Task: estimate the DFT (LDA) result for a (11-20)-oriented surface of ordered Ge0.75Si0.25 (#160) (slab thickness 7.9 Å, H-passivated).
Answer: VBM depth below vacuum 4.60 eV

Q: What does rVV10 give for Cd2AsPSe6 (R3)?
A: The cell parameter a is 6.688 Å, the cell parameter along the c axis is 20.17 Å, the theoretical density is 5.129 g/cm3, the nearest-neighbor distance averaged over all atoms is 2.414 Å and the mean spacing of neighbouring layers is 6.725 Å.

Task: estimate the DFT-r2SCAN result for C1 Hf2 N3 Nb2 (#6) (biaxial ε_∥ = -0.75% in (001) ({0001} in hexagonal indices)).
Answer: N(E) within ~0.4 eV of E_F 0.254 states/eV per atom

Q: What does r2SCAN+rVV10 give for a (100)-oriented surface of Bi1 K1 Mg1 (#129) (film thickness 12.2 Å)?
A: The VBM depth below vacuum is 3.68 eV.

Task: estimate the SCAN result for a (111)-oriented surface of Br6 Cs2 Se1 (#225) (film thickness 18.5 Å).
Answer: CBM depth below vacuum 4.26 eV

Task: estimate the SevenNet-0 (machine-learned potential) result for InGa2AlO6 (Cm).
Answer: bulk modulus K 145 GPa

Task: estimate the DFT-PBE result for a neutral S antisite on the Pt site (next to 2 S and 4 Se) in Pt3 S1 Se7 Ti1 (#6) (24-atom supercell, referenced to the pure elements) (remark: doubtful: it includes the strain energy of another functional's geometry).
Answer: E_form 2.13 eV

Task: estimate the DFT-PBEsol result for Al3 Mg1 O8 Sc1 Zn1 (#160).
Answer: cell volume per atom 10.1 Å3/atom

Task: estimate the DFT-PBEsol result for Li2TaNbO6 (R3).
Answer: formation energy from the elements -2.73 eV/atom

Q: What does DFT (LDA) give for a (111)-oriented surface of cuprite Cu2O (film thickness 9.7 Å)?
A: The surface energy per unit area is 1.08 J/m2.

Q: What does DFT-PBEsol give for a (0001) film of Al2O3 (about 9 Å thick, with In for the outermost Al)?
A: The nearest-neighbor distance averaged over all atoms is 1.837 Å, the z_max − z_min of the atomic positions is 7.457 Å and the distance from a substituted site to the nearest host atom in the film is 1.953 Å.

Q: What does DFT-r2SCAN give for a neutral N interstitial in WRuN2 (P3m1) (32-atom cell)?
A: The N(E) within ~0.4 eV of E_F is 0.415 states/eV per atom.